Cd1 Na1 Rb1 Te2 [I-4m2] | WC | hole effective mass (harmonic mean over directions) 0.289 m₀
AgAuCdSiS4 [I-4] | HSE06 | enthalpy of formation -0.47 eV per atom
Ag2 Ni3 Y1 [P6/mmm] | PBEsol | incompressibility 139 GPa
Bi1 Na2 Se4 Y1 [P2/m] | HSE06 | calculated bandgap energy 2.29 eV